Calculated properties

[r2SCAN+rVV10//PBE0-D3(BJ)] gas-phase reaction cyclo[C(C(CH3)2)CHCHC(CH2)CHCH] → cyclo[C(C(CH2)(CH3))CHCHC(CH2)CHCH] + H: reaction enthalpy at 298 K = 265.9 kJ/mol
[ωB97M(2)//PBE0-D3(BJ)] gas-phase reaction ZrCp(NMe2)3 + H2O → ZrCp(NMe2)2(OH) + HNMe2 (remark: not checked against measurements): reaction enthalpy at 298 K = -59.3 kJ/mol
[PBE0-D3(BJ)] gas-phase reaction TiCp(OMe)3 + NH3 → Ti(NH2)(OMe)3 + CpH (remark: not checked against measurements): reaction enthalpy at 298 K = 65.8 kJ/mol, entropy of reaction, ΔS_rxn (T = 298 K, P = 1 bar) = 48 J/(mol K)
[PW6B95-D3(BJ)//ωB97X-D3(BJ)] oxidative addition reaction IrH(CO)3 + H2O → IrH2(OH)(CO)3 in the gas phase (remark: the same calculation in ωB97M-V missed its lab check on transition metals' reaction enthalpies): enthalpy of reaction at 298 K = 24.5 kJ/mol
[PBE0-D3(BJ)] the gas-phase reaction Mg(NEtMe)2 + H2O → Mg(NEtMe)(OH) + HNEtMe (remark: not checked against measurements): reaction enthalpy at 298 K = -56.0 kJ/mol, entropy of reaction, ΔS_rxn (T = 298 K, P = 1 bar) = 54 J/(mol K)
[ωB97M-V//ωB97X-D3(BJ)] the gas-phase ligand exchange GaF3 + BCl3 → GaClF2 + BCl2F (remark: not checked against measurements): enthalpy of reaction at 298 K = -96.2 kJ/mol, Gibbs free energy of the products relative to the reactants at 100 °C and 1 bar = -102.8 kJ/mol, Gibbs free energy of the products relative to the reactants at 200 °C and 1 bar = -104.5 kJ/mol, Gibbs free energy of the products relative to the reactants at 300 °C and 1 bar = -106.1 kJ/mol, Gibbs free energy of the products relative to the reactants at 400 °C and 1 bar = -107.7 kJ/mol
[r2SCAN-D4//PBE0-D3(BJ)] the gas-phase reaction Co(CH2CHCH2)(CO)3 → Co(CH2CHCH2)(CO)2 + CO (remark: the same calculation in ωB97M-V missed its lab check): reaction enthalpy at 298 K = 132.4 kJ/mol
[optB88-vdW//PBE0-D3(BJ)] gas-phase reaction cyclo[C(CCH2)CHCHCHCH] → cyclo[C(CCH)CHCHCHCH] + H: reaction enthalpy at 298 K = 345.6 kJ/mol
[r2SCAN-D4//PBE0-D3(BJ)] gas-phase reaction RhCl(CO)2 + SiH4 → RhH(CO)2 + SiH3Cl (remark: not checked against measurements): reaction enthalpy at 298 K = 12.9 kJ/mol
[PW6B95-D3(BJ)//ωB97X-D3(BJ)] oxidative addition reaction Rh(CH2CHCH2)(CO) + HCl → RhH(CH2CHCH2)Cl(CO) in the gas phase (remark: the same calculation in ωB97M-V missed its lab check on transition metals' reaction enthalpies): enthalpy of reaction at 298 K = -91.4 kJ/mol
[CCSD(T)//ωB97X-D3(BJ)] gas-phase reaction WCl5 + Si(CH3)(OSiH3)3 → W(CH3)Cl4 + SiCl(OSiH3)3, second reactant: a molecular model of a methyl; surface modeled: a low-k organosilicate (remark: not checked against measurements; strong spin-orbit coupling is left out): enthalpy of reaction at 298 K = -3.3 kJ/mol
[ωB97M(2)//PBE0-D3(BJ)] gas-phase reaction Al(CH3CH(CH2)CH3)2(MeCp) → Al(CH3CH(CH2)CH3)(CH3CHCH2)(MeCp) + CH3 (remark: not checked against measurements): reaction enthalpy at 298 K = 343.8 kJ/mol
[PBE0-D3(BJ)] gas-phase reaction MoOF2 → MoF2 + O (remark: not checked against measurements): reaction enthalpy at 298 K = 637.9 kJ/mol, ΔS_reaction (T = 298 K, P = 1 bar) = 138 J/(mol K)
[ωB97M-V//PBE0-D3(BJ)] the gas-phase reaction Nb(N(CH3)2)5 → NbH(N(CH3)2)4 + CH3NCH2 (remark: not checked against measurements): reaction enthalpy at 298 K = 151.5 kJ/mol
[RPBE//PBE0-D3(BJ)] gas-phase reaction TiBr3 → TiBr2 + Br (remark: not checked against measurements): reaction enthalpy at 298 K = 369.3 kJ/mol
[PBE0-D3(BJ)//ωB97X-D3(BJ)] oxidative addition reaction Ru(CO)3 + CH4 → RuH(CH3)(CO)3 in the gas phase (remark: the same calculation in ωB97M-V missed its lab check on transition metals' reaction enthalpies): enthalpy of reaction at 298 K = -56.5 kJ/mol
[ωB97M-V//ωB97X-D3(BJ)] the gas-phase ligand exchange TiBr4 + SiCl4 → TiBr3Cl + SiBrCl3 (remark: not checked against measurements): enthalpy of reaction at 298 K = 6.5 kJ/mol, Gibbs free energy of the products relative to the reactants at 100 °C and 1 bar = -3.5 kJ/mol, Gibbs free energy of the products relative to the reactants at 200 °C and 1 bar = -6.3 kJ/mol, Gibbs free energy of the products relative to the reactants at 300 °C and 1 bar = -9.2 kJ/mol, Gibbs free energy of the products relative to the reactants at 400 °C and 1 bar = -12.1 kJ/mol
[ωB97M(2)//PBE0-D3(BJ)] gas-phase reaction SnEt2 → SnHEt + C2H4 (remark: not checked against measurements): reaction enthalpy at 298 K = 110.8 kJ/mol
[RPBE//PBE0-D3(BJ)] gas-phase reaction SiClI3 → SiClI2 + I: reaction enthalpy at 298 K = 230.1 kJ/mol
[ωB97M(2)//PBE0-D3(BJ)] gas-phase reaction Ga(iPr)3 + H2O → Ga(iPr)2(OH) + C3H8 (remark: not checked against measurements): reaction enthalpy at 298 K = -98.5 kJ/mol
[PW6B95-D3(BJ)//ωB97X-D3(BJ)] gas-phase reaction In(CH3)3 + HCl → In(CH3)2Cl + CH4: enthalpy of reaction at 298 K = -169.6 kJ/mol
[CCSD(T)//ωB97X-D3(BJ)] vapor-phase conversion of TiI4 and Al(C2H5)3 into Ti(C2H5)I3 and Al(C2H5)2I by exchange of ligands (remark: not checked against measurements): enthalpy of reaction at 298 K = -18.5 kJ/mol
[CCSD(T)//PBE0-D3(BJ)] gas-phase reaction CO → C + O (remark: not checked against measurements): reaction enthalpy at 298 K = 1059.3 kJ/mol
[ωB97M(2)//PBE0-D3(BJ)] the gas-phase reaction As(OEt)3 + NH3 → As(NH2)(OEt)2 + EtOH (remark: not checked against measurements): reaction enthalpy at 298 K = 31.2 kJ/mol